First-principles data

Task: estimate the r2SCAN+rVV10 result for orthorhombic Cl₆Hg₂KNa (space group Pmc2₁).
Answer: cell volume per atom 26 A^3/atom

Q: What does DFT-r2SCAN give for trigonal GdH₄Y₂ (space group P3m1)?
A: The cell volume per atom is 15 A^3/atom.